Computed values

## tetragonal germania, nitrogen dopant on an oxygen site (NO), charge 0, spin 1/2, about C2v symmetry, nucleus: Ge with 6 O at 1.88 to 1.91 Å, 4.35 Å from the atom with the most spin
r2SCAN on HSE06 geometries results
remark: the isotropic part lacks core polarization
a_iso(⁷³Ge): 1.49 MHz
⁷³Ge anisotropic hf coupling A_aniso (A∥ = A_iso + 2A_aniso): 0.04 MHz